Computed values

According to DFT-PBEsol, Zr2AuZn in I4/mmm has a D(E) averaged from about 0.4 eV below to about 0.4 eV above EF of 0.916 states/eV per atom.
According to DFT (LDA), a neutral N vacancy (VN) in spinel SnGe2N4 (28-atom cell, chemical potentials of the pure elements) (remark: doubtful: it includes the strain energy of another functional's geometry) has an E_f of 2.42 eV.
At the LDA+U level, an isolated sheet of VPtSe4 shows a maximum site-projected spin moment of 1.306 μ_B.
At the DFT-PBEsol level, a (11-20) slab of CdInPSe (thickness ≈ 8 Å, indices referred to the ordered cell) shows a unit-cell edge length a of 7.284 angstrom, a b of 7.372 angstrom, an average nearest-neighbor distance of 2.529 angstrom and a vertical distance between the top and bottom atoms of 6.794 angstrom.
At the DFT-PBEsol level, BaSrF2 in R-3m shows a D(E) averaged from about 0.2 eV below to about 0.2 eV above EF of 0.311 states/eV per atom, a ⟨vF⟩ of 2.659 10⁵ m/s, a G_VRH of 16.14 GPa, a polycrystalline Young's modulus (Hill) of 42.34 GPa, an elastic tensor component C11 of 60.75 GPa and an elastic tensor component C12 of 27.92 GPa.
At the SevenNet-l3i5 (machine-learned potential) level, a neutral O interstitial in Na2ZnO2 in P21/c (40-atom cell, from the pure elements) shows an E_f of 0.40 eV.
At the PET-OMat-S+D3(BJ) (machine-learned potential) level, Cd-site Re (ReCd) in chalcopyrite CdSnP2 in I-42d (site fraction 1/10) shows a substitution energy E_sub of 1.73 eV.
At the DFT-PBEsol level, a (100) film of PdGa3 (about 8 Å thick, with Si for the outermost Ga) shows an electron work function of 4.68 eV.
At the DFT-HSE06 level, the (001) surface of pyrite-type GeN2 in Pa-3 (11.7 Å film) shows a theoretical direct band gap of 2.929 eV.
According to DFT-PBEsol, the (010) facet of CoPt5 in Cmmm (11.6 Å slab) has a D(E) averaged from about 0.2 eV below to about 0.2 eV above EF of 1.356 states/eV per atom, a spin polarization near EF of -30.30 % and a maximum site-projected spin moment of 2.053 μ_B.
According to MVS, the (101) surface of Cr2B in I4/mcm (8.1 Å film) has a D(E) averaged from about 0.2 eV below to about 0.2 eV above EF of 0.948 states/eV per atom.
At the DFT-r2SCAN level, the (10-11) surface of Co5Ge3 in P63/mcm (5.6 Å film) shows a D(E) averaged from about 0.2 eV below to about 0.2 eV above EF of 0.450 states/eV per atom, a spin polarization near EF of -16.41 % and a maximum site-projected spin moment of 1.779 μ_B.
At the r2SCAN+D3(BJ) level, InGa3TeSe3 in P3m1 shows a unit-cell edge length a of 3.901 angstrom and a length of lattice vector c of 16.55 angstrom.
At the DFT-PBEsol level, the (11-20) facet of BaCuZn2 in R-3m (8.5 Å slab) shows an electron work function of 3.02 eV.
According to DFT-PBEsol, Co3Pd in P6_3/mmc has a D(E) averaged from about 0.2 eV below to about 0.2 eV above EF of 0.667 states/eV per atom, a spin polarization near EF of -55.42 %, a G_VRH of 96.38 GPa, a polycrystalline Young's modulus (Hill) of 252.9 GPa, an elastic tensor component C11 of 339.4 GPa and an elastic tensor component C12 of 183.8 GPa.
At the AM05 level, a neutral Cd vacancy in Sr2CdAs2 in Cmc21 (30-atom cell, from the pure elements) (remark: doubtful: it includes the strain energy of another functional's geometry) shows an E_f of 2.24 eV.
According to v2-sregTM, the (11-20) facet of CoAuIn in P3m1 (8.9 Å slab) has a D(E) averaged from about 0.2 eV below to about 0.2 eV above EF of 0.566 states/eV per atom, a spin polarization near EF of -32.06 % and a maximum site-projected spin moment of 1.702 μ_B.
At the mBEEF level, Heusler NbCo2Al in Fm-3m (remark: doubtful) shows a spin polarization near EF of 91.87 %.
According to DFT-HSE06, InCrBF6 in P1 has a theoretical maximum gap around the Fermi energy of 3.738 eV, a theoretical occupied-unoccupied gap of 3.738 eV and a maximum site-projected spin moment of 3.690 μ_B.
At the DFT (LDA) level, a neutral Zn interstitial in CaPt2ZnSi in P4/nmm (30-atom cell) shows a D(E) averaged from about 0.4 eV below to about 0.4 eV above EF of 0.412 states/eV per atom.
According to r2SCAN+SOC, a neutral Zn vacancy (VZn) in Ba4Rh2AuZn in P-6m2 (32-atom cell, chemical potentials of the pure elements) has an E_f of 0.95 eV.
At the DFT-PBEsol level, K3NbSe2Te2 in Fmm2 (remark: without LO-TO splitting) shows an ω_max(Γ) of 318 cm⁻¹.
According to HISS, the (010) facet of Cd3ZnS3Te in Cm (10.3 Å slab) has an electron affinity (EA) of 3.66 eV.
At the DFT-PBEsol level, the (010) facet of Ca2ScSbO6 in P2_1/c (8.5 Å slab) shows a theoretical direct band gap of 2.284 eV.